1. Ta2Cd (I4/mmm): PET-OMat-S (machine-learned potential) volume 19.1 Å³ per atom
2. TiWCo6 (Fm-3m): DFT (r2SCAN) density of states within about 0.2 eV of the Fermi level 0.719 states/eV per atom, shear modulus (Hill average) 159.2 GPa, Young's modulus (Hill average) 399.9 GPa, elastic constant C11 424.0 GPa, elastic constant C12 197.6 GPa, elastic constant C44 200.1 GPa